| Crystal | Symmetry | System | Theory | Remark | Result |
|---|---|---|---|---|---|
| β-silicon nitride | - | hydrogen interstitial (H_i), charge 0, spin 1/2, about C3h symmetry, nucleus: Si with 4 N at 1.73 to 1.74 Å, 2.68 Å from the atom with the most spin, mean of 3 alike | PBEsol on HSE06 geometries | this charge is never the stable one; the isotropic part lacks core polarization | isotropic ²⁹Si hyperfine coupling a -2.38 MHz; axial ²⁹Si hyperfine coupling b (A∥ = a + 2b) -0.51 MHz |
| Al guest atoms at the symmetric (10-12)[1-210] tilt boundary of hcp Ru | - | substitutional at Ru site, 5.84 solute atoms/nm² | DFT-r2SCAN | - | shortest Al-Ru distance 2.54 Å; shortest Al-Al distance 2.70 Å; Bader charge of the Al solute 2.12 e; expansion normal to the boundary, relative to the clean one -0.10 Å |
| amorphous oxide with a metal composition of In:Ga:Zn = 1:1:4 | - | O atom (bonded to 4 Zn; 3.42 Å from the defect) at interstitial H (charge +1; as a hydroxyl; nearest metals Zn at 2.5 Å, Zn at 2.5 Å, Zn at 2.6 Å, Zn at 2.7 Å and Ga at 3.2 Å) | DFT-r2SCAN | not checked against measurements; a learned potential made the glass; without the cell's charged background, about 0.2 eV higher per unit of positive charge; with the core hole its sign may differ | initial-state O 1s binding-energy shift (relative to its element's mean in the defect-free film) -0.42 eV; initial-state O 1s binding-energy shift (relative to the same atom without the defect) 0.04 eV |
| a-InGaZnO4 (cooling rate 270 K/ps) | - | O atom (neighbours In at 2.05 Å (which has 5 O), In at 2.08 Å (5 O), Zn at 2.14 Å (5 O)), defect-free, melt-quenched sample 4 | r2SCAN ΔSCF | not checked against measurements; a learned potential made the glass | core-level O 1s binding-energy shift (relative to its element's mean in the defect-free film) -0.77 eV |
| wurtzite GaN with Zn on 16.7% of the cation sites and Zr on 16.7% of the cation sites | - | stress-free, one quasi-random Ga32Zn8Zr8N48 cell | DFT-HSE06 | not checked against measurements | electromechanical coupling kt² 7.7 % |
| gaseous InMe2(OH2) | - | name: aquadimethylindium | ωB97M-V without VV10//ωB97X-D3(BJ) | - | dipole moment 2.53 D |
| Mn_Al at the Al3Sc(111)/α-quartz SiO2(0001) coincidence interface with O-terminated SiO2 | - | interfacial solute density of one atom per 0.87 nm², 3:4 surface cells in coincidence at 30°, SiO2 side strained by 1.7% and 1.7% | DFT-r2SCAN | this method missed its lab check; an idealized interface, with no sites tried inside the SiO2; the partner has distorted; a lower structure may exist; the conductor would break within itself first; the fracture surfaces are metastable; the bare oxygen-rich face may have a lower form | Rice-Wang change in the work of separation per solute atom (negative if embrittling) (solute on the Al3Sc fracture surface) 0.17 eV; change in the work of separation per area (solute on the Al3Sc fracture surface) 0.03 J/m² |
| B-tantala | - | lithium interstitial (Li_i), dopant-favourable growth limit, μ_Li − μ_Li(elemental) = -1.94 eV | r2SCAN with HSE06 band edges | a lower state may be missing; not checked against measurements | formation energy with Fermi level at valence band top (charge +1) -3.71 eV; formation energy with Fermi level in mid gap -1.34 eV |
| Al-doped polar orthorhombic HfO2 (Pca2₁) with Al on 12.5% of cation sites, compensating vacancies on 3.12% of O sites, and the dopants filling adjacent cation planes normal to b in turn | - | Hf28Al4O62 cell at its equilibrium lattice parameters | DFT (LDA) | not checked against measurements | mean optical permittivity 4.92 |
| aqueous cleavage of the Si-O bond of Si(OH)2(O⁻)-OSiH3 (a cluster model of SiO2 in an alkali) by HF2⁻ | - | 3 added explicit waters, c(etchant) = 1 mol/L, along the associative path | ωB97M-V/SMD//B3LYP-D4 | this method missed its lab check; continuum solvation is poor at so high a charge | Gibbs energy of the reactant complex relative to the separated reactants (25 °C) -32.0 kJ/mol; Gibbs energy of the first transition state relative to the separated reactants (Si-F forms, 25 °C) 2.5 kJ/mol; Gibbs energy of the intermediate relative to the separated reactants (adduct, 25 °C) -12.8 kJ/mol; Gibbs energy of the second transition state relative to the separated reactants (Si-O breaks, 25 °C) 24.5 kJ/mol; Gibbs energy of the product complex relative to the separated reactants (25 °C) -14.6 kJ/mol |
| cubic gallium(III) phosphide | - | substitutional chlorine on the phosphorus site (ClP) | G₀W₀@r2SCAN + r2SCAN relaxation energies | a charge may not be stable; not converged with the cell's size; not checked against measurements | transition level above valence band (+2/+1) 1.64 eV; transition level above valence band (+1/0) 1.58 eV; transition level above valence band (0/-1) 2.40 eV; transition level above valence band (-1/-2) 2.39 eV |
| c-indium(III) oxide | - | substitutional vanadium on the indium site, 6-fold O-coordinated In site, mean distance 2.19 Å, total magnetic moment 1 μB for q = +1 and 2 μB for q = 0 | DFT-HSE06 | such values missed their lab check | relaxation energy (charge +1, from the geometry of charge 0) 1.05 eV; Huang Rhys factor (charge +1, from the geometry of charge 0) 20; effective phonon energy (charge +1, along the +1/0 configuration coordinate) 50 meV; effective phonon energy (charge 0, along the +1/0 configuration coordinate) 46 meV |
| clean (110)-oriented InP surface | - | Cl atom (bonded to Hf, and to In of the surface; one of 2 alike) of intact adsorbed HfCl4, adsorbed at an areal density of 0.68/nm² | PBEsol ΔSCF on r2SCAN+rVV10 geometries | not checked against measurements | core-level Cl 2p3/2 binding-energy shift (relative to Cl bonded to Hf in gaseous HfCl4) -2.32 eV |
| amorphous oxide with a metal composition of In:Ga:Zn = 5:1:6 | - | Ga atom (neighbours O at 1.83, 1.86 and 1.89 Å; H at 1.61 Å; nearest metal In at 3.02 Å; 1.61 Å from the defect) at an O vacancy holding two H (charge 0; as two H on metals; the missing O was bonded to 1 In, 1 Ga and 1 Zn; nearest metals Zn at 1.9 Å, Ga at 1.9 Å, In at 2.3 Å, Zn at 3.4 Å and Zn at 3.5 Å) | r2SCAN ΔSCF | not checked against measurements; a learned potential made the glass | core-level Ga 2p binding-energy shift (relative to its element's mean in the defect-free film) 0.08 eV |
| tantalum metal | Im-3m, #229 | Au replacing Ta at the coherent twin interface with (112) twin plane, translated along the interface relative to the ideal geometry | RPBE on r2SCAN geometries | not checked against measurements | segregation energy (on the site nearest the fault plane, negative if bound) 0.018 eV |
| EtNH2 adsorbed on Ir(111), with a quarter layer of O in fcc hollows (2×2) | - | undissociated, 0.98 molecules/nm² | vdW-DF2 | not checked against measurements | adsorption energy (negative if bound) -1.35 eV |
| CH3CH(CH3)NH2(ads) → CH3C(CH3)NH2(ads) + H(ads) on the Rh(111) surface | - | - | r2SCAN+rVV10//rev-vdW-DF2 | the same calculation in rev-vdW-DF2 missed its lab check; the slab's lower magnetic state isn't used | activation barrier from the adsorbed reactant 0.76 eV; energy of the transition state relative to the gas-phase reactant -0.87 eV |
| zinc-blende GaAs | F-43m | Si on Ga's site, charge +1, no free-carrier scattering, 1e20 defects/cm³ | r2SCAN + T-matrix and Boltzmann transport | this method missed its lab check on dopants that give free carriers; the defect's scattering is probably a little low | lattice thermal conductivity at 200 K 52.4 W/(m K); lattice thermal conductivity at 400 K 26.0 W/(m K); lattice thermal conductivity at 600 K 17.0 W/(m K) |
| diffusion of the Mo self-interstitial along the coincidence interface of tetragonal MoSi2(110) with N-terminated WC-type TaN(0001) | - | 4:9 coincidence cell, rotation angle 0.1°, TaN strained by 2.8% and 2.5% | RPBE | the same calculation in r2SCAN missed its lab check; an idealized interface; not relaxed in its magnetic state | migration barrier (along [-111]) 2.33 eV; migration barrier (in the plane, perpendicular to [-111]) 2.33 eV; migration barrier in the easiest direction minus the bulk's 1.07 eV; migration barrier in the easiest direction minus the bulk's, plus the segregation energy -6.81 eV |
| vacancy-compensated Ba-doped Pca2₁ HfO2, Ba on 3.12% of cation sites and vacancies on 1.56% of O sites | - | (001) film, εxx = εyy = +1%, single SQS cell (Hf31BaO63) | r2SCAN+rVV10 | - | mean Born effective charge of Ba 2.85 e; mean Born effective charge of Hf 5.18 e; mean Born effective charge of O -2.59 e |
| aqueous cleavage of the Sn-O bond of Sn(OH)3-OZn(OH)(H2O)2 (a cluster model of an oxide of In, Ga, Zn or Sn, such as IGZO or ITO) by HF with H3O⁺ | - | 1 M pre-complexed etchant, +3 explicit H2O, new metal-ligand bond forms first | LC-ωPBE-D3(BJ)/SMD//B3LYP-D4 | this method missed its lab check; the change with temperature is unreliable; the metal has fewer neighbors than in many solids, so may react far more easily than its film; the metal may hold too few waters; ωB97M-V's barriers on metals are below measured ones; forms with a further bridge, which can be much lower, were left out | log10 of the Eyring rate per bond in s⁻¹ (80 °C, 1 mol/L of preassociated etchant) 7.3 |
| TiN(111) + 1 ML O (next-layer N sites) + 1/3 ML H (on O) | - | reaction O-H* + Hf(NO3)4 → O-Hf(NO3)3* + HNO3, slab cell with a surface area of 0.93 nm² | rev-vdW-DF2//r2SCAN+rVV10 | not checked against measurements | reaction energy (from the separated reactants to the separated products) -0.60 eV; reaction energy (from the separated reactants to the separated products, with the surface annealed) -0.71 eV |
| SnBr2⁻ formation by electron attachment to gas-phase SnHBr2 with loss of a neutral hydrogen atom | - | - | B2GP-PLYP-D3(BJ)//ωB97X-D3(BJ) | not checked against measurements | thermochemical threshold energy at 0 K -0.73 eV |
| gaseous AlH3(CO) | - | name: carbonyltrihydridoaluminium | PBE0-D3(BJ)//ωB97X-D3(BJ) | not checked against measurements | vertical ionization energy 10.63 eV; adiabatic ionization energy (the cation is in loosely held pieces) 8.83 eV; adiabatic electron affinity 0.86 eV; anion vertical detachment energy 1.79 eV |